Calculated properties

According to r2SCAN, Nb$_5$Mo [C2/m] has a density of 8.84 g cm⁻³, an energy above the convex hull of competing phases of 11 meV atom⁻¹, a cohesive energy per atom of 6.34 eV/atom and a D(E$_F$) of 1.16 per eV per atom. At the r²SCAN+U level, Bi$_2$FeGaO$_6$ [R3] shows a density of 8.58 g cm⁻³. At the r²SCAN+rVV10 level, TiSn$_2$S$_4$ [Pbam] shows a density of 3.96 g cm⁻³, an energy above the convex hull of competing phases of 39 meV atom⁻¹ and a cohesive energy per atom of 4.36 eV/atom. According to r2SCAN, CuMnVO4 [Cmcm] has a density of 4.86 g cm⁻³, an energy above the convex hull of competing phases of 33 meV atom⁻¹ and a cohesive energy per atom of 5.29 eV/atom. According to r²SCAN+rVV10, Y$_3$Pd$_3$InAl$_2$ [Amm2] has a density of 6.86 g cm⁻³, an energy above the convex hull of competing phases of 12 meV atom⁻¹, a cohesive energy per atom of 4.95 eV/atom and a D(E$_F$) of 0.68 per eV per atom. At the r²SCAN+rVV10 level, Ta3MoS8 [P63/mmc] shows a density of 6.50 g cm⁻³, an energy above the convex hull of competing phases of 8 meV atom⁻¹ and a cohesive energy per atom of 5.79 eV/atom. According to r²SCAN+rVV10, Mg$_2$CdZn$_2$Se$_5$ [C2] has a density of 4.57 g cm⁻³, an energy above the convex hull of competing phases of 20 meV atom⁻¹ and a cohesive energy per atom of 3.23 eV/atom. According to r²SCAN+rVV10, ZrSe$_2$ [R$\bar{3}$m] has a density of 4.90 g cm⁻³, an energy above the convex hull of competing phases of 31 meV atom⁻¹ and a cohesive energy per atom of 5.33 eV/atom. In experiments on ZrSe2 (P-3m1), the density is 5.47 g/cm³ and the cohesive energy is 5.09 eV per atom (heats of formation). At the r2SCAN level, YWB$_4$ [Pbam] shows a density of 8.25 g cm⁻³, an energy above the convex hull of competing phases of -44 meV atom⁻¹ and a cohesive energy per atom of 6.78 eV/atom. At the r2SCAN level, Ge$_5$Te$_6$ [P$\bar{3}$1c] shows a density of 5.44 g cm⁻³, an energy above the convex hull of competing phases of 53 meV atom⁻¹ and a cohesive energy per atom of 3.01 eV/atom. At the r2SCAN level, Heusler Rh2MnGe [Fm-3m] shows a density of 10.07 g cm⁻³, an energy above the convex hull of competing phases of -15 meV atom⁻¹, a cohesive energy per atom of 5.08 eV/atom and a D(E$_F$) of 0.28 per eV per atom. According to BEEF-vdW, Mg$_2$Ag$_3$Ga [P2/m] has a density of 6.50 g cm⁻³, an energy above the convex hull of competing phases of 12 meV atom⁻¹ and a D(E$_F$) of 0.28 per eV per atom.